compound & symmetry & theory & conduction-band density-of-states effective mass [m0] & effective DOS N_c (T = 300 K) [cm^-3] & energy distance from the lowest conduction band to the next [eV] & valence-band hole effective mass [m0] & effective hole mass for density of states calculations [m0] & N_v at room temperature [cm^-3] \\
\hline
BiCuGe2O6 & C2/c & r2SCAN & 1.3 & 3.9e+19 & 0.69 & 17 & 17 & 1.7e+21 \\